crystal, space group, system, theory, mean distance from Si to 2 O neighbours (for the defect's Si) [Å]
HfO2, Pca21, "Si on Hf's site next to Zr on Hf's site, charge 0, C1 symmetry", HSE06 at r2SCAN's lattice, 1.747